Calculated properties

At the DFT-r2SCAN level, Mg-for-Al substitution at the Σ5 (310)[001] symmetric tilt grain boundary in RuAl of CsCl type (X_Al substitutional at the GB, distance to GB plane 2.0 Å, one X atom per 0.84 nm²) (remark: not checked against measurements) shows a segregation energy from a substitutional site in bulk RuAl (negative if bound) of -0.34 eV.